Computed values

Q: What does r2SCAN meta-GGA give for Ge5Nb4Ti2 [Ibam]?
A: The L* (CIELAB colour) is 76, the a* is 0.00, the CIELAB b* is 0.00 and the C*ab is 0.00.

Task: estimate the HSE06 hybrid DFT result for BaAu(SeO3)2 [C2/c].
Answer: magnitude of the largest Au magnetic moment within atomic spheres 0.51 Bohr magnetons and magnitude of the largest O magnetic moment within atomic spheres 0.10 Bohr magnetons